| Formula | Space group | Theory | Remark | Energy of mixing from YIr3B2 and YIr3Al2 in the P6/mmm structure [meV/atom] |
|---|---|---|---|---|
| Y2Ir6AlB3 | P-6m2 | DFT-LDA | doubtful: it includes the strain energy of another functional's geometry | 56.91 |